{"compound": "tetragonal Sn (100)/rhombohedral CuAlO2 (11-20) interface", "method": "r²SCAN+rVV10", "shortest nearest-neighbor distance across the interface [Å]": 2.48, "interface dipole potential step ΔV [eV]": 0.196}
{"compound": "2D heterostructure CH/SiH", "method": "HSE06 with r²SCAN's spin-orbit shift", "calculated band gap E_g of the bottom layer [eV]": 2.91, "calculated band gap E_g of the top layer [eV]": 4.32}
{"compound": "monoclinic TaAs2 (100)/γ-Sr2GeSe4 (010)", "method": "r²SCAN+rVV10 with HSE06 band edges", "remark": "this method failed a lab check: a barrier's change between two metals on one substrate", "electron Schottky barrier [eV]": 1.42, "hole Schottky barrier [eV]": 1.21}
{"compound": "Rh3Mo in contact with amorphous HfO2", "method": "r2SCAN", "remark": "a learned potential made the glass", "work function of the separated electrode [eV]": 4.44, "ideal work of separation with unrelaxed surfaces [J m⁻²]": 1.86}